r2SCAN run on Ti2SiAs3 (P-4m2, #115) finished: magnetic moment = 0.00 μB per atom
HSE06 run on Bi2Al4O9 (Pbam) finished: magnetic moment = 0.00 μB per atom
r2SCAN run on EuAu2Hg (Cmcm) (remark: the magnetic order is undecided) finished: magnetic moment = 0.00 μB per atom
r2SCAN run on Fe2Co3Ga (P-3m1) finished: magnetic moment = 1.67 μB per atom
r2SCAN run on Sc7Ga2Te2 (Imm2) finished: magnetic moment = 0.00 μB per atom
r2SCAN run on CrZr24W7N48 (Cm, #8) finished: magnetic moment = 0.00 μB per atom
r2SCAN run on Ca3Co4Ga4 (I-43m, #217) finished: magnetic moment = 0.00 μB per atom
r²SCAN+U+rVV10 run on LiCrGeO4 (P4322) finished: magnetic moment = 0.00 μB per atom
PBEsol run on ZrPdAl (Amm2, #38) (remark: the magnetic order is undecided) finished: magnetic moment = 0.07 μB per atom
PBEsol run on Nb18VGa11 (C2, #5) finished: magnetic moment = 0.00 μB per atom
r2SCAN run on Zn7Be8RhS16 (P1, #1) (remark: the magnetic order is undecided) finished: magnetic moment = 0.09 μB per atom
r2SCAN run on PdAsTe (P2_13, #198) finished: magnetic moment = 0.00 μB per atom
r2SCAN run on Ag16Mg8ScGa7F56 (C2/m, #12) finished: magnetic moment = 0.00 μB per atom
r²SCANh run on PbMg17Zn18Se18S18 (P3m1, #156) finished: magnetic moment = 0.00 μB per atom
r2SCAN run on Y4IrCu3 (Im-3m) finished: magnetic moment = 0.00 μB per atom
r2SCAN run on Zr3GeN2 (P6_3/mmc, #194) finished: magnetic moment = 0.00 μB per atom